Computed values

| Crystal | Symmetry | Theory | Result |
|---|---|---|---|
| ZrTi2Nb | Pmma | DFT-r2SCAN | E_form 0.05 eV per atom |
| CsKCuAs | P21/m, No. 11 | r2SCAN+rVV10 | b-axis hole effective mass 0.79 m_0; hole eff. mass (3° from a) 1.0 m_0; mh* (3° from c*) 2.6 m_0 |
| Cu3Cr2O8 | P-1, No. 2 | r2SCAN+U | 3d-projected electron count per Cu site in the occupied bands 9.2; copper 3d band centre (filled states only, valence band top at zero) -4.36 eV; 3d-projected electron count per Cr site in the occupied bands 3.9; chromium 3d band centre (filled states only, valence band top at zero) -5.02 eV; 2p-projected electron count per O site in the occupied bands 4.9; oxygen 2p band centre (filled states only, valence band top at zero) -4.50 eV |
| ScPt2Si2 | C2/m, No. 12 | DFT-r2SCAN | average QTAIM atomic volume of Sc 11.4 Å3; average QTAIM atomic volume of Pt 22.6 Å3; average QTAIM atomic volume of Si 12.9 Å3 |
| Sr2Ni3PdGe4 | P-4m2 | DFT-r2SCAN | 3d-projected electron count per Ni site in the occupied bands 8.9; nickel 3d band centre (filled states only, Fermi level at zero) -1.86 eV; 4d-projected electron count per Pd site in the occupied bands 9.3; palladium 4d band centre (filled states only, Fermi level at zero) -3.72 eV; 4s-projected electron count per Ge site in the occupied bands 1.6; germanium 4s band centre (filled states only, Fermi level at zero) -8.72 eV |
| Na2Gd2MgSi4O12F2 | P21/c | DFT-r2SCAN | Weiss temperature θW -2.6 K |
| LaHf2Sn | Cmcm, No. 63 | DFT-r2SCAN | 5s-projected electron count per Sn site in the occupied bands 1.3; tin 5s band centre (filled states only, Fermi level at zero) -7.16 eV; 5p-projected electron count per Sn site in the occupied bands 3.1; tin 5p band centre (filled states only, Fermi level at zero) -1.75 eV |
| Ba4PdAu2 | C2/m | DFT-r2SCAN | wavelength of the reflectance dip 440 nm; reflectance at the dip 23 % |
| MgIr2O6 | P321 | DFT-HSE06 | largest absolute integrated magnetization in any Ir atomic sphere 0.78 μ_B; largest absolute integrated magnetization in any O atomic sphere 0.28 μ_B |
| YGaSi | I41md, No. 109 | DFT-r2SCAN | wavelength of the reflectance dip 400 nm; reflectance at the dip 42 % |
| Ta3Mo5 | Immm, No. 71 | DFT-r2SCAN | nearest-neighbour spacing d(Mo–Mo) 2.68 angstrom; nearest-neighbour bond length d(Ta–Mo) 2.77 angstrom |
| ScZn5 | C2/m | DFT-r2SCAN | reflectance at a wavelength of 450 nm 54 %; reflectance at a wavelength of 550 nm 55 %; reflectance at a wavelength of 633 nm 57 %; reflectance at a wavelength of 650 nm 58 % |